Compound  Space group  Case  Functional  Remark  Result
orthorhombic ordered SnS₀.₂₅Se₀.₅Te₀.₂₅  Pmmm  -  HSEsol  -  theoretical energy gap 0.00 eV
cubic TaBaO₃  Pm3̄m  -  DFT (PBEsol)  doubtful  DOS near EF (about ±0.4 eV) 0.229 states/eV per atom
trigonal Al₃SbAs₂  P3m1  -  PET-OMAD-S (machine-learned potential)  -  single-crystal elastic constant C44 29.76 GPa; Γ-point frequency of the computational cell's topmost phonon branch 354.1 cm^-1
ZrTaCN  R3m  -  DFT (PBEsol)  -  DOS near EF (about ±0.4 eV) 0.299 states/eV per atom
rhombohedral ordered CsCdBr₁.₅Cl₁.₅  R3̄m  superlattice period 2 + 2  r2SCAN meta-GGA  -  mass density 4.401 g/cc; average nearest-neighbor distance 2.906 Å; lattice parameter a 7.646 Å; cell length c 37.41 Å; average distance between Cl and its 2 nearest neighbours 2.648 Å; average distance between Br and its 2 nearest neighbours 2.759 Å
orthorhombic ordered Zr₀.₅Ti₀.₅NbSi₂  Pmmn  superlattice period 2 + 2  DFT (PBE)  -  mean atomic volume 16.1 Å³/atom
tungsten disulfide  -  2D sheet, 180°-twisted bilayer with S in the hollow position  SCAN  -  electron affinity (EA) 3.97 eV
orthorhombic Zn₄ThLa  Pmma  superlattice period 2 + 2  MACE-MPA-0 (machine-learned potential)  -  bulk modulus B0 52 GPa